DFT results

formula & space group & functional & remark & result \\
\hline
Li4SrP2 & No. 166 & G0W0 with the Wannier-Mott model (from r2SCAN) & with the Wannier-Mott model standing in for that equation, estimated for the indirect exciton, with the direct one at 2.86 eV & calculated G0W0+BSE optical gap 2.05 eV \\
ordered RbAcSe0.5S1.5 & No. 160 & G0W0 with the Bethe-Salpeter equation (from r2SCAN) & estimated for the indirect exciton, with the direct one at 3.97 eV & calculated G0W0+BSE optical gap 3.75 eV \\
Cs3PO4 & I-42m & G0W0 with the Bethe-Salpeter equation (from r2SCAN) & estimated for the indirect exciton, with the direct one at 5.56 eV & calculated G0W0+BSE optical gap 5.43 eV \\
K2Mo3O10 (potassium trimolybdate) & No. 15 & G0W0 with the Bethe-Salpeter equation (from r2SCAN) & - & calculated G0W0+BSE optical gap 3.66 eV; lowest direct exciton energy (G0W0+BSE) 3.67 eV; calculated excitonic binding energy entering the optical bandgap 2.10 eV \\
K2NaAlP2 & Ibam & G0W0 with the Bethe-Salpeter equation (from r2SCAN) & estimated for the indirect exciton, with the direct one at 2.78 eV & calculated G0W0+BSE optical gap 2.48 eV \\
(H3O)K3(HSO4)4 & No. 1 & G0W0 with the Bethe-Salpeter equation (from r2SCAN) & - & calculated G0W0+BSE optical gap 8.20 eV; lowest direct exciton energy (G0W0+BSE) 8.26 eV; calculated excitonic binding energy entering the optical bandgap 1.40 eV \\
ZnNH & Pmn21 & G0W0 with the Wannier-Mott model (from r2SCAN) & with the binding by the Wannier-Mott model & calculated G0W0+BSE optical gap 2.11 eV \\
LiLa2TaO6 & No. 12 & G0W0 with the Bethe-Salpeter equation (from r2SCAN) & estimated for the indirect exciton, with the direct one at 5.74 eV & calculated G0W0+BSE optical gap 5.54 eV \\
elpasolite Cs2NaScBr6 & - & G0W0 with the Bethe-Salpeter equation (from r2SCAN) & - & calculated G0W0+BSE optical gap 4.68 eV; lowest direct exciton energy (G0W0+BSE) 4.68 eV; calculated excitonic binding energy entering the optical bandgap 1.50 eV \\
CsCl2 & I4/mmm & G0W0 with the Bethe-Salpeter equation (from r2SCAN) & - & calculated G0W0+BSE optical gap 2.83 eV; lowest direct exciton energy (G0W0+BSE) 2.83 eV; calculated excitonic binding energy entering the optical bandgap 1.80 eV \\
scheelite strontium tungstate & - & G0W0 with the Bethe-Salpeter equation (from r2SCAN) & - & calculated G0W0+BSE optical gap 5.21 eV; lowest direct exciton energy (G0W0+BSE) 5.21 eV; calculated excitonic binding energy entering the optical bandgap 1.87 eV \\
Cs3TaS4 & No. 36 & G0W0 with the Bethe-Salpeter equation (from r2SCAN) & - & calculated G0W0+BSE optical gap 3.43 eV; lowest direct exciton energy (G0W0+BSE) 3.45 eV; calculated excitonic binding energy entering the optical bandgap 1.31 eV \\